Calculations on a surface Ti atom (bonded to 8 Si, and to Cl and Mo of the adsorbate; level with the adsorbate-free surface's top heavy atom; one of 2 alike) beside reacted MoCl5 (split into Cl3Mo (on Si and Ti) and 2 × Cl (on Ti)) on clean C54 TiSi2(001) surface (coverage 0.64 per nm²) with r²SCAN+rVV10 (remark: the thin slab distorts; the surface is metastable, as it has a lower form; may be in another magnetic state; other products may be lower) yield a smallest bonded Ti–Si distance of 2.57 Å, a longest Ti–Si bond length of 2.87 Å, a surface–adsorbate Ti–Cl bond length of 2.36 Å and a surface–adsorbate Ti–Mo bond length of 3.04 Å.